DFT results

ωB97M-V//ωB97X-D3(BJ) gives the gas-phase ion-pair formation e⁻ + GaCl2(dmae) → GaCl(dmae)⁺ + Cl⁻ + e⁻ (dmae: 2-dimethylaminoethoxo) (remark: not checked against measurements) a thermodynamic energy threshold E_thr at 0 K of 7.06 eV.